Si dangling bond (three O back bonds) near the SiO2/Si(001) interface (model 3), in the amorphous SiO2, 3.6 Å away from interface 2 by HSE06 (remark: one site in one model; this method missed its lab check) -> effective correlation energy U (negative for negative-U behavior), charge state 0 1.78 eV
N on O's site in amorphous Ga2O3, mean over sites by r²SCAN (remark: a learned potential made the glass; not checked against measurements, and a related check on crystals missed; a single hole may be bound too weakly) -> effective U of the defect 0.32 eV
H at an interstitial site near the interface between (0001)-oriented 4H-SiC and its Al2O3 overlayer, 5.2 Å into the 4H-SiC from interface 1, the Si face, (0001), of 4H-SiC against Al2O3, bonded to 1 C + 1 Si at charge +1, bonded to 4 Si at charge -1 by HSE06 (remark: one site in one model; this method missed its lab check) -> effective correlation energy U (negative for negative-U behavior), charge state 0 -1.36 eV
H interstitial near the amorphous HfO2/amorphous SiO2 interface, 2.5 Å deep in the amorphous SiO2 measured from interface #2, number of bonds: 1 to O for charge +1 e, 1 to Si for charge -1 e by HSE06 (remark: one site in one model; includes a wider rearrangement of the stack; the H stays a proton, with its electrons on the stack's own atoms; not converged with the cell's size; this method missed its lab check) -> effective correlation energy U (negative for negative-U behavior), charge state 0 -2.54 eV
self-trapped hole center in the peroxide configuration (q = +2) in amorphous In-Ga-Zn oxide (5:1:6 cation ratio), on atoms within a few Å of an O site at the top of the valence band, originally bonded to Ga at 1.90 Å, Zn at 1.95 Å, Zn at 2.07 Å, In at 2.33 Å by HSE06 (relaxed in HSE06) (remark: a learned potential made the glass; not checked against measurements, and a related check on crystals missed; one site in one model) -> effective U of the defect -0.94 eV
an interstitial O2 molecule in amorphous InGaZnO4 (cooled at 3 K/ps), at a site beside a void where it rests at charge 0 as a triplet O2 molecule, with O bonded to no metal, and O bonded to no metal by DD-PBE0 (remark: a learned potential made the glass; not checked against measurements, and a related check on crystals missed; one site in one model) -> effective U of the defect 0.26 eV
V_O near an interface of HfO2/SiO2/Si(110), 1.0 Å into the amorphous SiO2 from interface 2, the first interface of SiO2 with HfO2, at a site bonded to 2 Hf + 1 Si by HSE06 (remark: one site in one model; includes a wider rearrangement of the stack; this method missed its lab check) -> effective correlation energy U (negative for negative-U behavior), charge state +1 -0.68 eV
nitrogen-on-oxygen substitutional defect in amorphous indium-gallium-zinc oxide (In:Ga:Zn molar ratio of 1:3:2), O site with Ga–O = 1.87 Å and In–O = 2.07, 2.07 Å before defect formation by HSE06 (remark: a learned potential made the glass; not checked against measurements, and a related check on crystals missed; a single hole may be bound too weakly; one site in one model) -> effective U of the defect 1.31 eV
O_i defect in amorphous In-Ga oxide, cation ratio In:Ga = 1:1, at a site where it rests at charge 0 as a peroxide ion, with O bonded to Ga at 1.89 Å, In at 2.21 Å, and O bonded to In at 2.15 Å, Ga at 2.27 Å, In at 2.37 Å by HSE06 (remark: a learned potential made the glass; not checked against measurements, and a related check on crystals missed; a single hole may be bound too weakly; one site in one model) -> effective U of the defect -0.29 eV
SiO2 on Si0.75Ge0.25(001) coherently strained to Si, Si dangling bond (backed by two Si and one Ge, a model of the Pb1 centre) near the interface, z = 1.0 Å into Si0.75Ge0.25, with z = 0 at interface 1 by r²SCAN (remark: one site in one model; the same calculation in HSE06 failed its lab check on Si and SiC) -> effective correlation energy U (negative for negative-U behavior), charge state 0 0.91 eV
O-site N in amorphous In-Ga mixed oxide ([In]:[Ga] = 2:1), at the oxygen site bound to gallium at 1.85 and 1.87 Å and to indium at 2.30 Å before defect formation by r²SCAN (remark: a learned potential made the glass; not checked against measurements, and a related check on crystals missed; a single hole may be bound too weakly; one site in one model; may include the glass's own relaxation) -> effective U of the defect 0.40 eV
a Si dangling bond (backed by two Si and one O) near the interface of Hf0.5Zr0.5O2/SiO2 on Si(001), 0.6 Å into the Si from interface 1, the upper (001) face of Si against SiO2 by TASK (remark: one site in one model; the same calculation in HSE06 failed its lab check) -> effective correlation energy U (negative for negative-U behavior), charge state 0 1.10 eV
O_i defect in amorphous Ga-Zn oxide, cation ratio Ga:Zn = 1:2, site forming a peroxide in charge state 0, one O bonded to Ga (1.95 Å) and two Zn (2.07 and 2.25 Å), the other to two Zn (2.07 and 2.09 Å) by HISS (remark: a learned potential made the glass; not checked against measurements, and a related check on crystals missed; a single hole may be bound too weakly; one site in one model) -> effective U of the defect -0.29 eV
N on O's site in amorphous Ga-Zn oxide (Ga:Zn = 1:5), at an O site originally bonded to Ga at 1.82 Å, Zn at 1.94 Å, Zn at 2.07 Å, Zn at 2.11 Å by HSE06 (remark: a learned potential made the glass; not checked against measurements, and a related check on crystals missed; a single hole may be bound too weakly; one site in one model; includes a lasting rearrangement of the glass) -> effective U of the defect -0.47 eV
C on Si's site near the interface of nitrided SiO2 on 4H-SiC(11-20), 4H-SiC region, 3.7 Å from interface no. 2, 4 C in the site's first coordination shell by HISS (remark: one site in one model; the same calculation in HSE06 missed its lab check) -> effective correlation energy U (negative for negative-U behavior), charge state 0 3.41 eV, effective correlation energy U (negative for negative-U behavior), charge state -1 0.24 eV
oxygen interstitial (O_i) in a-In-Ga-Zn-O with In:Ga:Zn = 4:1:1, peroxide dumbbell when relaxed at charge 0, O–In bonds of 2.15/2.37 Å at one end and 2.15/2.28/2.38 Å at the other by DD-PBE0 (remark: a learned potential made the glass; not checked against measurements, and a related check on crystals missed; a single hole may be bound too weakly; one site in one model) -> effective U of the defect -0.99 eV